Simulation summary

We ran r2SCAN+rVV10 on a free-standing (110) film of 8 cation layers cut from monoclinic (P21/c) ZrO2 (with 1 × (O replaced by 2 Cl) on each face per 39 Å² cell) (remark: not checked against measurements) and found that its surface stress along the cell's 5.29 Å edge (positive if tensile) is -1.15 N/m, its surface stress perpendicular to the cell's 5.29 Å edge (positive if tensile) is 0.24 N/m and its magnitude of the shear surface stress along the cell's 5.29 Å edge is 0.11 N/m.